DFT results

| Crystal | Theory | Remark | Reaction energy (each species adsorbed separately) [eV] |
|---|---|---|---|
| the reaction CH3CO* → CH3C* + O* on Rh(111) | optB88-vdW//rev-vdW-DF2 | not checked against measurements | -0.31 |